Computed values

r2SCAN predicts that an O atom (bonded to 1 In, 1 Ga and 2 Zn; 2.59 Å from the defect) at an O vacancy holding one H (charge +1; as H on metal; the missing O was bonded to 1 In and 2 Ga; nearest metals Ga at 1.9 Å, Ga at 1.9 Å, In at 2.7 Å, Zn at 3.4 Å and In at 3.5 Å) in amorphous In-Ga-Zn-O (In:Ga:Zn = 1:3:2) (remark: such values missed their lab check; a learned potential made the glass) has a C_Q (e²qQ/h) of ¹⁷O of 2.39 MHz and a ηQ of 0.81.